DFT results

Li4CrS2Br3 in P-3m1 / r2SCAN meta-GGA / highest magnetic moment on any atom: 2.87 μ_B / magnetic polarization J: 0.19 T / FM stabilisation energy against the most favourable competing order: 0.0 meV per magnetic atom
B2Co3Lu in P6/mmm, #191 / r2SCAN meta-GGA / highest magnetic moment on any atom: 0.57 μ_B / magnetic polarization J: 0.05 T / abs(P(EF)): 6 % / FM stabilisation energy against the most favourable competing order: -9 meV per magnetic atom